{"compound": "slab model of the orthorhombic Pca21 Hf₀.₅Zr₀.₅O₂ (001) surface (free-standing, 6 cation layers)", "system": "polar axis c, Hf and Zr in alternate planes, 1×2 cell, with 2 × (OH⁻ added on the positive face and H⁺ added on the negative face), doped with 1 Zn for Hf and 1 O vacancy per 53 Å² cell, dopants in the outermost cation layer at the polarization's negative face", "method": "r2SCAN on r2SCAN+rVV10 geometries", "remark": "not checked against measurements; includes a lasting rearrangement of the host", "solution energy (taking up wurtzite ZnO and giving off monoclinic HfO2) [eV per Zn]": -0.098}